Computed values

crystal	space group	method	remark	energy of mixing from NaBaNb2O6 and LiBaNb2O6 in the P4/mmm structure [meV/atom]
tetragonal ordered Na₀.₅Li₀.₅BaNb₂O₆	No. 139	vdW-DF-C09	doubtful: it includes the strain energy of another functional's geometry	-0.356